We ran DFT (r2SCAN) on an O atom (bonded to 3 Ga; 2.57 Å from the defect) at an O vacancy holding one H (charge +1; as H on metal; the missing O was bonded to 2 Ga and 1 Zn; nearest metals Ga at 1.7 Å, Ga at 1.7 Å, Zn at 2.6 Å, Ga at 3.5 Å and Zn at 3.5 Å) in amorphous 2:3:1 indium-gallium-zinc oxide (remark: such values missed their lab check; a learned potential made the glass; includes a lasting rearrangement of the glass) and found that its ¹⁷O NMR quadrupolar coupling parameter C_Q is 5.74 MHz and its η_Q is 0.71.